An O atom (neighbours Ga at 1.82 Å (which has 4 O), Zn at 1.97 Å (5 O), In at 2.03 Å (6 O)) in amorphous indium gallium zinc oxide with an atomic ratio of In:Ga:Zn = 1:3:6 (sample 4, generated by quenching, no defect introduced, smeared by 1 eV, energy axis anchored to the peak position measured for ZnO) was studied in r2SCAN with a full core hole (remark: not checked against measurements; a learned potential made the glass), where its O K-edge absorption cross section at the 1st of 3 peaks equals 0.78 Mb, its O K-edge XANES peak height (absolute cross section, 2nd of 3 peaks) equals 0.94 Mb and its absolute height of the 3rd of 3 oxygen K-edge absorption peaks equals 0.36 Mb.
An O atom (neighbours Zn at 1.95 Å (which has 4 O), Zn at 1.95 Å (4 O), In at 2.12 Å (5 O), Zn at 2.14 Å (5 O)) in amorphous In-Ga-Zn oxide (In:Ga:Zn = 5:1:6) (defect-free, quenched sample 4, 1 eV broadening, energy scale calibrated to ZnO's measured peak) was studied in r2SCAN with half a core hole (remark: not checked against measurements; a learned potential made the glass), where its O K-edge absorption cross section at the 1st of 2 peaks equals 1.06 Mb and its O K-edge XANES peak height (absolute cross section, 2nd of 2 peaks) equals 0.68 Mb.
An O atom (neighbours Zn at 2.02 Å (which has 4 O), In at 2.11 Å (6 O), In at 2.14 Å (6 O), In at 2.19 Å (6 O)) in amorphous In-Zn oxide (In:Zn = 1:1) (defect-free, quenched sample 3, 1 eV broadening, energy scale calibrated to ZnO's measured peak) was studied in LAK with a full core hole on r2SCAN geometries (remark: not checked against measurements; a learned potential made the glass), where its O K-edge peak absorption cross section (single peak) equals 0.93 Mb.
An O atom (neighbours Ga at 1.82 Å (which has 4 O), Zn at 1.89 Å (4 O), Zn at 1.94 Å (4 O)) in amorphous indium gallium zinc oxide with an atomic ratio of In:Ga:Zn = 1:1:4 (sample 4, generated by quenching, no defect introduced, smeared by 1 eV, energy axis anchored to the peak position measured for ZnO) was studied in r2SCAN with a full core hole (remark: not checked against measurements; a learned potential made the glass), where its O K-edge absorption cross section at the 1st of 2 peaks equals 1.10 Mb and its O K-edge XANES peak height (absolute cross section, 2nd of 2 peaks) equals 0.74 Mb.
An O atom (of a hydroxyl; neighbours Ga at 2.02 Å (which has 5 O), Zn at 2.02 Å (5 O), Ga at 2.08 Å (5 O); H at 0.970 Å; 0.97 Å from the defect) at interstitial H (charge +1; as a hydroxyl; nearest metals Ga at 2.4 Å, Ga at 2.7 Å, Zn at 2.7 Å, Ga at 2.8 Å and Ga at 3.2 Å) in am-InGaZnO$_4$ (broadening of 1 eV, energy axis shifted so the ZnO peak matches experiment) was studied in r2SCAN with a full core hole (remark: not checked against measurements; a learned potential made the glass; includes a lasting rearrangement of the glass), where its O K-edge absorption cross section at the 1st of 2 peaks equals 1.52 Mb and its O K-edge XANES peak height (absolute cross section, 2nd of 2 peaks) equals 0.77 Mb.
Within r2SCAN with half a core hole, an O atom (of a hydroxyl; neighbours In at 2.26 Å (which has 6 O), In at 2.28 Å (5 O), In at 2.33 Å (6 O); H at 0.980 Å; 0.98 Å from the defect) at interstitial H (charge +1; as a hydroxyl; nearest metals In at 2.7 Å, In at 2.7 Å, Ga at 2.8 Å, In at 2.8 Å and In at 2.9 Å) in a-InGaO (In:Ga = 1:1) (broadening of 1 eV, energy axis shifted so the ZnO peak matches experiment) (remark: not checked against measurements; a learned potential made the glass; includes a lasting rearrangement of the glass) is found to have an O K-edge absorption cross section at the 1st of 2 peaks of 0.87 Mb and an O K-edge XANES peak height (absolute cross section, 2nd of 2 peaks) of 1.69 Mb.
An O atom (neighbours In at 2.08 Å (which has 5 O), In at 2.08 Å (5 O), In at 2.30 Å (6 O)) in amorphous In2O3 (defect-free, quenched sample 3, 1 eV broadening, energy scale calibrated to ZnO's measured peak) was studied in r2SCAN with a full core hole (remark: not checked against measurements; a learned potential made the glass), where its O K-edge absorption cross section at the 1st of 3 peaks equals 0.77 Mb, its O K-edge XANES peak height (absolute cross section, 2nd of 3 peaks) equals 0.63 Mb and its absolute height of the 3rd of 3 oxygen K-edge absorption peaks equals 0.77 Mb.
Within r2SCAN with half a core hole, an O atom (neighbours Ga at 1.93 Å (which has 5 O), Zn at 2.04 Å (4 O), Zn at 2.08 Å (5 O), In at 2.21 Å (6 O)) in amorphous In-Ga-Zn oxide (In:Ga:Zn = 5:1:3) (defect-free, quenched sample 3, 1 eV broadening, energy scale calibrated to ZnO's measured peak) (remark: not checked against measurements; a learned potential made the glass) is found to have an O K-edge absorption cross section at the 1st of 3 peaks of 1.12 Mb, an O K-edge XANES peak height (absolute cross section, 2nd of 3 peaks) of 0.77 Mb and an absolute height of the 3rd of 3 oxygen K-edge absorption peaks of 0.96 Mb.